At the harmonic transition-state theory on RPBE//rev-vdW-DF2 level, the reaction Ir(acac)3* → Ir(acac)2* + acac* on Ir(111) precovered with 3.7 NH per nm² (1.61 nm² cell, acac: acetylacetonate) (remark: the search may have missed a lower arrangement of the layer; may be too fast, as any rise to the separated fragments isn't counted) shows a log10 of the reaction probability per collision from the gas (300 °C, if the layer doesn't block it) of -49.2. At the harmonic transition-state theory on optB88-vdW//rev-vdW-DF2 level, the reaction Ru(EtCp)(dmpd)* → Ru(cyclo[C(CHCH3)CHCHCHCH])(dmpd)* + H* on Ru(0001) precovered with 1.3 dmpd per nm² (1.59 nm² cell, dmpd: 2,4-dimethylpentadienyl) (remark: the same calculation in rev-vdW-DF2 missed its lab check on clean surfaces' barriers; any barrier to entering the layer is left out; may be too fast, as any rise to the separated fragments isn't counted) shows a log10 of the reaction probability per collision from the gas (300 °C, if the layer doesn't block it) of 0.0. According to harmonic transition-state theory on optB88-vdW//rev-vdW-DF2, HCOOH* → HCO* + OH* on Mo(110) precovered with 5.3 Br atoms/nm² (1.12 nm² cell) (remark: the same calculation in rev-vdW-DF2 missed its lab check on clean surfaces' barriers; the layer rearranges into a higher form than its reference, and a lower one may exist; any barrier to entering the layer is left out) has a log10 of the reaction probability per collision from the gas (300 °C, if the layer doesn't block it) of 0.0. At the harmonic transition-state theory on RPBE//rev-vdW-DF2 level, the reaction N2H4* → 2 NH2* on Rh(111) precovered with 6.0 Cl per nm² (1.01 nm² cell) (remark: the barrier may be too low, as DFT didn't follow the whole path; any barrier to entering the layer is left out) shows a log10 of the reaction probability per collision from the gas (300 °C, if the layer doesn't block it) of -3.3.